Within scalar-relativistic r2SCAN, an isolated neutral Fe–Rh atom pair (most stable electronic state found) is found to have an energy spacing of the two most stable electronic configurations identified at an interatomic distance of 0.35 Å of 0.69 eV, an energy spacing of the two most stable electronic configurations identified at an interatomic distance of 0.6 Å of 0.16 eV, an energy spacing of the two most stable electronic configurations identified at an interatomic distance of 0.7 Å of 0.42 eV, an energy spacing of the two most stable electronic configurations identified at an interatomic distance of 0.8 Å of 0.42 eV, an energy spacing of the two most stable electronic configurations identified at an interatomic distance of 0.9 Å of 0.07 eV and an energy spacing of the two most stable electronic configurations identified at an interatomic distance of 1 Å of 0.12 eV.

cyclo-[C(C(C)(CH2))CCC(CH3)(O)CHCH] on Ru(10-11) was studied in rev-vdW-DF2 (remark: this method missed its lab check), where its formation energy w.r.t. CH4(g) + H2O(g) + H2(g) equals 8.67 eV.